DFT results

amorphous InGaZnO4 of low density (5.24 g/cm³), O atom (neighbours Zn at 2.00 Å (which has 4 O), In at 2.04 Å (4 O), In at 2.08 Å (5 O)), defect-free, quenched sample 8, 1 eV broadening, energy scale calibrated to ZnO's measured peak
functional: r²SCAN with half a core hole
remark: not checked against measurements; a learned potential made the glass
peak cross-section of the O K-edge absorption (1st of 4 peaks): 0.84 Mb
peak cross-section of the O K-edge absorption (2nd of 4 peaks): 0.95 Mb
peak cross-section of the O K-edge absorption (3rd of 4 peaks): 0.72 Mb
peak cross-section of the O K-edge absorption (4th of 4 peaks): 0.57 Mb

amorphous In-Ga oxide (In:Ga = 1:5), O atom (neighbours Ga at 1.84 Å (which has 4 O), Ga at 1.85 Å (5 O), In at 2.24 Å (5 O)), defect-free, quenched sample 3, 1 eV broadening, energy scale calibrated to ZnO's measured peak
functional: r²SCAN with a full core hole
remark: not checked against measurements; a learned potential made the glass
peak cross-section of the O K-edge absorption (1st of 5 peaks): 0.96 Mb
peak cross-section of the O K-edge absorption (2nd of 5 peaks): 1.02 Mb
peak cross-section of the O K-edge absorption (3rd of 5 peaks): 0.75 Mb
peak cross-section of the O K-edge absorption (4th of 5 peaks): 0.57 Mb
peak cross-section of the O K-edge absorption (5th of 5 peaks): 0.43 Mb

amorphous In-Ga-Zn oxide (In:Ga:Zn = 3:2:1), O atom (neighbours Ga at 1.80 Å (which has 4 O), Zn at 1.91 Å (5 O), Zn at 1.92 Å (4 O)), defect-free, quenched sample 5, 1 eV broadening, energy scale calibrated to ZnO's measured peak
functional: r²SCAN with a full core hole
remark: not checked against measurements; a learned potential made the glass
peak cross-section of the O K-edge absorption (1st of 2 peaks): 1.31 Mb
peak cross-section of the O K-edge absorption (2nd of 2 peaks): 0.64 Mb